{"compound": "Fe3Al2Si3", "space_group": "P-1, no. 2", "system": "Ta_Fe (12-fold site), 1 in every 12 substituted", "method": "r2SCAN+rVV10", "remark": "doubtful", "ΔE_sub [eV]": 2.87}
{"compound": "Mg3Y4Ga", "space_group": "P4/mmm, no. 123", "system": "In_Mg (next to 6 Mg and 8 Y), 1 in every 12 substituted", "method": "HSE06", "ΔE_sub [eV]": -1.26}
{"compound": "MgPt7Sb2P2", "space_group": "C2/m, no. 12", "system": "Ge_Sb, 1 in every 8 substituted", "method": "HSE06", "ΔE_sub [eV]": 0.60}
{"compound": "Sr3BeN2O", "space_group": "P4/mmm, no. 123", "system": "Li_Be, 1 in every 4 substituted", "method": "MACE-MPA-0 (machine-learned potential)", "ΔE_sub [eV]": 2.33}
{"compound": "WAl5", "space_group": "P6_322, no. 182", "system": "Pt_Al (site 3 of 3), 1 in every 30 substituted", "method": "PET-OMat-S (machine-learned potential)", "ΔE_sub [eV]": -1.25}
{"compound": "Zr2PtNi2", "space_group": "P4/mbm, no. 127", "system": "Au_Pt, 1 in every 6 substituted", "method": "r2SCAN+rVV10+SOC", "ΔE_sub [eV]": 0.63}
{"compound": "In8PAs7", "space_group": "Cm, no. 8", "system": "Sb_As (site 4 of 7), 1 in every 21 substituted", "method": "HSE06", "remark": "doubtful: it includes the strain energy of another functional's geometry", "ΔE_sub [eV]": 0.45}
{"compound": "Cu3Au-type TaIr3", "system": "Pd_Ir, 1 in every 24 substituted", "method": "r2SCAN+SOC", "ΔE_sub [eV]": 0.66}